Simulation summary

When PdTi4S8 in I-4m2, tetragonal is calculated with MACE-MPA-0 (machine-learned potential), the volume is 19.7 Å³/atom.
When Pt4PdTe in Cm, monoclinic is calculated with DFT-PBEsol (remark: doubtful: the average over energy may be far from the value at the Fermi level itself, and can even change the other way), the N(E) within ~0.4 eV of EF is 0.742 states/eV per atom.
We ran BLYP on a thin film exposing the (100) face of Ni3Fe7 (film thickness ~13 Å, {110}-oriented with respect to the parent cubic axes, Ru in place of the outermost Fe) and found that its N(E) within ~0.2 eV of EF is 1.271 states/eV per atom, its spin polarization near EF is -12.28 % and its largest single-site spin moment (m_max) is 2.436 μ_B.
We ran optB86b-vdW on the (001) surface of PuSb in Fm-3m (9.2 Å film) and found that its vacuum work function is 4.10 eV.
When the (110) surface plane of IrTa8 in I4/mmm, tetragonal (slab thickness = 20.5 Å) is calculated with DFT-r2SCAN, the vacuum work function is 4.85 eV.
We ran DFT (LDA) on a thin film exposing the (0001) face of RhIr2Mg6 (~8 Å thick, indexed on the ordered crystal's axes, outermost Mg replaced by Ag) and found that its N(E) within ~0.2 eV of EF is 0.577 states/eV per atom.
We ran DFT-r2SCAN on the (100) surface plane of Ni2La3N3P2 in I4/mmm, tetragonal (slab thickness = 5.7 Å) and found that its N(E) within ~0.2 eV of EF is 0.510 states/eV per atom.
When N-site C (site 2 of 6) in Al2ScN3 in Cm, monoclinic (dopant: C, 16.7%) is calculated with DFT-r2SCAN, the unit cell dimension a is 11.84 Å, the unit-cell parameter b is 3.196 Å, the lattice parameter c is 7.852 Å, the ⟨d⟩ from the doped site to its 4 NNs is 2.077 Å and the per-atom volume change ΔV/V0 is 3.156 %.
We ran DFT-PBEsol on the (10-10) surface of BaPt2In in P63/mmc (4.0 Å film) (remark: doubtful) and found that its N(E) within ~0.2 eV of EF is 0.782 states/eV per atom.
When a neutral Sr-on-Sn antisite defect in Sn3Zn6Sr2 in P31m, trigonal (simulation box of 33 atoms) is calculated with DFT-PBEsol, the N(E) within ~0.4 eV of EF is 0.291 states/eV per atom.
We ran DFT-r2SCAN on Sr-site In in tetragonal perovskite monostrontium ruthenate in I4/mcm, tetragonal (site fraction 1/8) and found that its N(E) within ~0.4 eV of EF is 0.327 states/eV per atom, its spin polarization near EF is -83.92 %, its net spin magnetisation per cell is 15.01 μ_B and its largest single-site spin moment (m_max) is 1.040 μ_B.
When Zn-site In in ordered Zr0.5Ti0.5Zn2 in F-43m, cubic (site fraction 1/16) is calculated with SOGGA11 (remark: doubtful: it includes the strain energy of another functional's geometry), the ΔE_sub is 0.32 eV.
When a neutral In monovacancy (site 4 of 5) in GaIn5P3As3 in Pm, monoclinic (24-atom cell, chemical potentials of the pure elements) is calculated with PET-OMAD-S (machine-learned potential), the formation enthalpy is 3.83 eV.
We ran PBEsol+SOC on Y-site Lu in Cu2YO4 in I41/a, tetragonal (site fraction 1/4) and found that its N(E) within ~0.4 eV of EF is 0.396 states/eV per atom, its net spin magnetisation per cell is 3.378 μ_B, its largest single-site spin moment (m_max) is 0.230 μ_B and its maximum absolute m_orb over all atomic sites is 0.009 μ_B.
When a neutral Se-on-S antisite defect in SnSSe in C2, monoclinic (36-atom cell, chemical potentials of the pure elements) is calculated with PET-OMAD-S+D3(BJ) (machine-learned potential) (remark: doubtful: it relaxed to a cell whose proportions differ from the given one's by over 8%), the formation enthalpy is 0.29 eV.
We ran DFT-PBEsol on the (001) surface of SrV2O6 in C2/c (8.4 Å film) and found that its electron affinity χ is 3.92 eV.
When the (001) surface plane of Sn6Rh4Ba in I-42m, tetragonal (slab thickness = 9.6 Å) is calculated with DFT-HSE06 (remark: doubtful: it includes the strain energy of another functional's geometry), the specific surface energy is 1.02 J/m².
When the (010) surface of Zn5SeTe4 in Cm (6.4 Å film) is calculated with DFT-PBEsol, the calculated bandgap energy is 1.50 eV.
When the (110) surface plane of Fe5Ta4Sc in P4/mmm, tetragonal (slab thickness = 8.6 Å) is calculated with DFT-r2SCAN (remark: doubtful), the specific surface energy is 2.49 J/m².
We ran SevenNet-0 (machine-learned potential) on a neutral N monovacancy in TaHf5C4N2 in P-3m1, trigonal (36-atom cell, chemical potentials of the pure elements) and found that its formation enthalpy is 3.24 eV.
We ran DFT-r2SCAN on Ge-site N (site 1 of 3) in Sn5Ge3Si4 in P3m1, trigonal (site fraction 1/9) (remark: doubtful) and found that its net spin magnetisation per cell is 0.341 μ_B and its largest single-site spin moment (m_max) is 0.026 μ_B.
We ran WC on GaAgAuY in Imm2, orthorhombic and found that its N(E) within ~0.4 eV of EF is 0.359 states/eV per atom.
We ran r2SCAN+rVV10 on the (100) surface plane of SnPb3Se4 in I4/mmm, tetragonal (slab thickness = 6.1 Å) and found that its specific surface energy is 0.26 J/m².
We ran DFT-HSE06 on the (001) surface plane of In2RhLa in Cmcm, orthorhombic (slab thickness = 15.8 Å) and found that its N(E) within ~0.2 eV of EF is 0.429 states/eV per atom.